Computed values

crystal & space group & system & theory & remark & result \\
\hline
MgZn$_{5}$S$_{5}$Se & P3m1 & - & DFT-PBEsol & - & hole mass (harmonic mean over directions) 0.415 m_e \\
Be$_{2}$CdZnSe$_{4}$ & I$\bar{4}$2m & - & vdW-DF2 & - & hole mass (harmonic mean over directions) 0.292 m_e \\
C$_{10}$H$_{7}$Bi$_{3}$ & P$\bar{1}$ & at the lattice parameters of C$_{10}$H$_{7}$Sb$_{3}$ & r2SCAN+rVV10 & doubtful & hole mass (harmonic mean over directions) 0.583 m_e \\
CaZn2O3 & P3m1 & at 12 GPa & GLLB-SC & doubtful & hole mass (harmonic mean over directions) 1.265 m_e \\
MgHg2Zn2Se5 & C2221 & - & DFT (r2SCAN) & - & hole mass (harmonic mean over directions) 0.233 m_e \\
C$_{2}$H$_{8}$N$_{2}$ & P2$_{1}$/c & at 4 GPa & TASK & doubtful & hole mass (harmonic mean over directions) 1.037 m_e \\
Ag$_{6}$AsPS$_{6}$ & R3 & at 1 GPa & r2SCAN+D3(BJ) & - & hole mass (harmonic mean over directions) 0.485 m_e \\
CdSn$_{3}$O$_{4}$ & I4mm & - & OFR2 & - & hole mass (harmonic mean over directions) 0.652 m_e \\
CuAlSSe & Pc & P1 atomic arrangement with 50% mixed pairs & DFT (r2SCAN) & - & hole mass (harmonic mean over directions) 0.711 m_e; energy relative to the I212121 order -1.398 meV/atom \\
ScCa2TaO6 & Fm-3m & on the lattice of ScPb2TaO6 & DFT-PBEsol & doubtful & hole mass (harmonic mean over directions) 1.293 m_e \\
HfRe$_{2}$S$_{3}$Se$_{2}$Te & Cm & -1.6% (001) biaxial strain & r2SCAN+rVV10 & - & hole mass (harmonic mean over directions) 1.506 m_e; energy relative to the unstrained cell 7.010 meV/atom; mean in-plane stress, positive in tension -3.389 GPa \\
CaNiBr$_{6}$ & R$\bar{3}$ & - & DFT-PBEsol & - & hole mass (harmonic mean over directions) 0.758 m_e; shear modulus (Hill average) 9.82 GPa; Young's modulus (Hill average) 26.70 GPa; elastic constant C11 44.21 GPa; elastic constant C12 21.99 GPa \\
AgAlIBr$_{3}$ & P1 & - & SCAN+rVV10 & doubtful & hole mass (harmonic mean over directions) 1.571 m_e \\
Nb$_{3}$TeI$_{7}$ & P3m1 & uniaxial strain ∥ [11$\bar{2}$0]: +0.8% & rev-vdW-DF2 & doubtful & hole mass (harmonic mean over directions) 2.345 m_e \\
P4SeO7 & P-1 & - & rev-vdW-DF2 & doubtful & hole mass (harmonic mean over directions) 2.166 m_e \\
CdBe$_{4}$S$_{3}$Te$_{2}$ & Imm2 & - & HLE17 & - & hole mass (harmonic mean over directions) 0.528 m_e \\
GaAlP2 & P3m1 & - & DFT-PBEsol & - & hole mass (harmonic mean over directions) 0.323 m_e \\
WMoTe$_{4}$ & Amm2 & - & TM & doubtful & hole mass (harmonic mean over directions) 1.569 m_e \\
LuScCu$_{2}$O$_{2}$Se$_{2}$ & P4mm & uniaxial strain ∥ [110]: -3% & DFT-PBEsol & - & hole mass (harmonic mean over directions) 0.467 m_e; median energy of the optical transitions 4.775 eV; energy relative to the unstrained cell 6.651 meV/atom; uniaxial stress, positive in tension -4.786 GPa \\
W$_{3}$MoS$_{8}$ & Imm2 & -1% (010) biaxial strain & rev-vdW-DF2 & - & hole mass (harmonic mean over directions) 0.765 m_e; energy relative to the unstrained cell 3.487 meV/atom; mean in-plane stress, positive in tension -2.987 GPa \\
AgC$_{6}$F$_{5}$ & Cmcm & shear strain of +2.25% between the [001] and [100] directions & GLLB-SC & - & hole mass (harmonic mean over directions) 1.209 m_e \\
Ce2HfO6 & P-3m1 & -3% uniaxial strain along [0001], other dimensions held & DFT-PBEsol & - & hole mass (harmonic mean over directions) 1.684 m_e; energy relative to the unstrained cell 11.42 meV/atom; uniaxial stress, positive in tension -9.878 GPa \\
Mo$_{3}$S$_{4}$Se$_{2}$ & Cm & under biaxial strain of +3% in the (001) plane, other dimensions fixed & r2SCAN+D3(BJ) & - & hole mass (harmonic mean over directions) 0.762 m_e; energy relative to the unstrained cell 15.60 meV/atom; mean in-plane stress, positive in tension 4.369 GPa \\
InSc$_{2}$Al$_{4}$N$_{7}$ & R3m & -2% (0001) biaxial strain & DFT-PBEsol & - & hole mass (harmonic mean over directions) 0.720 m_e; energy relative to the unstrained cell 11.49 meV/atom; mean in-plane stress, positive in tension -7.595 GPa \\